vdW-DF-C09 run on Pd2AgZn6 (P-62m), (10-10) surface, 12.8 Å film finished: computed energy gap = 0.00 eV